AlMe2(OiPr) adsorbed on Si(100)-(2×1), with one NH2 and one H on each dimer, and every NH2 on the same side of the row (molecular adsorption, coverage 0.85 nm⁻²) was studied in r2SCAN+rVV10, where its minimum Al-N distance between adsorbate Al and surface N equals 2.02 Å, its shortest hydrogen bond donated by surface N-H groups, H···O distance equals 1.96 Å, its largest change in aluminum-oxygen bond length on adsorption equals 0.066 Å and its largest change in aluminum-carbon bond length on adsorption equals 0.033 Å.